First-principles data

LDA run on Ge5 Ni4 Si1 Sn2 Sr4 (Cm, No. 8) (remark: doubtful: it includes the strain energy of another functional's geometry) finished: excess enthalpy over a mechanical mixture of Cm Sr2Ni2SnSi3 and Cm Sr2Ni2SnGe3 = 6.963 meV/atom